Q: What does DFT-PBE give for RuO₂ [Fm-3m] (under an applied pressure of 3 GPa)?
A: The ΔH relative to the rutile-type structure is 174.0 meV atom⁻¹.

Task: estimate the PET-OMAD-S (machine-learned potential) result for ZnF2 [Pnma] (at 2.5 GPa).
Answer: ΔH relative to the rutile-type structure 101.8 meV atom⁻¹

Task: estimate the PET-OMAD-S (machine-learned potential) result for TaO₂ [Fm-3m] (under an applied pressure of 6 GPa).
Answer: ΔH relative to the rutile-type structure 117.4 meV atom⁻¹